DFT results

r²SCAN run on silicon (Si), C–N complex (C(Si)–N(Si)), charge -1, C3v symmetry, local vibrational mode: the highest of 2, 2-fold degenerate finished: fractional contribution of the defect's carbon atom to the kinetic energy of the mode = 0.81, squared amplitude of the normalised mass-weighted eigenvector on a Si atom 1.86 Å from the defect C, larger of 2 such values = 0.07, lower of the kinetic energy distribution (KED) fractions for the 2 silicon atoms 1.86 Å from the defect's carbon = 0.06, kinetic energy fraction of the mode localized on a Si neighbor at 1.87 Å from the defect C = 0.06
r²SCAN run on 4H-silicon carbide (P63mc, No. 186), vanadium dopant on a Si site adjacent to the H interstitial, 4H polytype, charge +1, C1 but nearly Cs symmetry, local vibrational mode: the 2nd highest of 2 (remark: may lie within the host's longitudinal optical band) finished: fractional contribution of the defect's hydrogen atom to the kinetic energy of the mode = 0.39, kinetic energy fraction of the mode localized on a C neighbor at 1.09 Å from the defect H = 0.33, angle of the mode eigenvector to the crystallographic c axis at the defect's hydrogen atom = 70 degrees
r²SCAN run on alpha-quartz silica, C–vacancy complex (C(Si)–V(Si)), charge 0, C1 symmetry, local vibrational mode: the 5th highest of 5, in a phonon gap (remark: may depend on the cell's size and k-points; may lie within the host's longitudinal optical band) finished: fractional contribution of the defect's oxygen atom to the kinetic energy of the mode = 0.03, fraction of the mode's kinetic energy on one O atom 1.36 Å from the defect C atom = 0.03, fractional contribution of a nearby silicon atom to the kinetic energy of the mode (3rd highest of 3 such contributions) = 0.02
r²SCAN run on θ-alumina, H–H complex (H(i)–H(i)), charge 0, Cs symmetry, local vibrational mode: the 4th highest of 5, mainly a rattling of the whole H2 molecule finished: E_kin(atom)/E_kin(mode) for the other of the two H atoms in the defect = 0.53, KE(H)/KE(mode) for one of the defect's two H atoms = 0.36
r²SCAN run on monoclinic hafnium oxide (P21/c, No. 14), Si–O complex (Si(Hf)–O(i)), charge 0, at a 4-fold site of O, C1 symmetry, local vibrational mode: the highest of 2, mainly a stretch of O-O finished: fractional contribution to the kinetic energy of the mode from one oxygen atom located 1.44 Å from the defect oxygen = 0.52, fractional contribution of the defect's oxygen atom to the kinetic energy of the mode = 0.46
r²SCAN run on gallium nitride (GaN), Fe–H complex (Fe(Ga)–H(i)), charge 0, Cs symmetry, local vibrational mode: the 4th highest of 4, mostly of atoms other than the defect's H, in a phonon gap finished: fraction of the mode's kinetic energy on one N atom 1.03 Å from the defect H atom = 0.74, fractional contribution of the defect's hydrogen atom to the kinetic energy of the mode = 0.04, kinetic energy fraction of the mode localized on a Fe neighbor at 1.85 Å from the defect H = 0.03
r²SCAN run on β-silicon nitride (P63/m, No. 176), C–H complex (C(Si)–H(i)), charge -1, Cs symmetry, local vibrational mode: the 3rd highest of 4 found about its light atoms, a bend or wag of H across its bond to C (remark: the defect has a further local mode, which wasn't calculated) finished: fractional contribution of the defect's hydrogen atom to the kinetic energy of the mode = 0.92, fraction of the mode's kinetic energy on one N atom 1.55 Å from the defect C atom = 0.03, fraction of the mode's kinetic energy on one N atom 1.54 Å from the defect C atom = 0.03, fractional contribution of the defect's carbon atom to the kinetic energy of the mode = 0.02, angle of the mode eigenvector to the crystallographic c axis at the defect's hydrogen atom = 0 degrees